Computed values

Formula	Space group	System	Method	Remark	Result
yttrium disilicate	P2$_{1}$/m, #11	boron at the silicon position (site 1 of 2), 1 in every 8 substituted	PBEsol	-	net spin magnetisation per cell 1 μ_B; highest spin moment of any atom 0.336 μ_B
LiNbO3-type ULiO$_{3}$	-	sodium at the lithium position, 1 in every 8 substituted	r2SCAN	-	net spin magnetisation per cell 8.001 μ_B; highest spin moment of any atom 1.096 μ_B
TaAlMg$_{4}$O$_{8}$	F$\bar{4}$3m, #216	hafnium at the tantalum position, 1 in every 4 substituted	MS-B86bl	-	net spin magnetisation per cell 0.998 μ_B; highest spin moment of any atom 0.052 μ_B
Ga$_{4}$Mn	Im$\bar{3}$m, #229	aluminum at the manganese position, 1 in every 8 substituted	r2SCAN+rVV10	doubtful	net spin magnetisation per cell 1.194 μ_B
Cu$_{3}$K$_{2}$CsSb$_{2}$	R$\bar{3}$m, #166	neutral antimony-site vacancy, 32-atom simulation cell	mBEEF	doubtful	net spin magnetisation per cell 0.999 μ_B
Mo$_{6}$EuSe$_{8}$	R$\bar{3}$, #148	neutral selenium-site vacancy (3-fold site), 30-atom simulation cell	HSE03	-	net spin magnetisation per cell 14.14 μ_B; highest spin moment of any atom 6.939 μ_B
SnSrK$_{2}$Cl$_{6}$	R3, #146	neutral antisite strontium on the potassium sublattice (site 1 of 2), 30-atom simulation cell	LDA	-	net spin magnetisation per cell 1 μ_B; highest spin moment of any atom 0.255 μ_B
CoK$_{5}$SeO$_{2}$	P4/mmm, #123	neutral selenium-site vacancy, 36-atom simulation cell	r2SCAN+rVV10	-	net spin magnetisation per cell 8 μ_B; highest spin moment of any atom 1.758 μ_B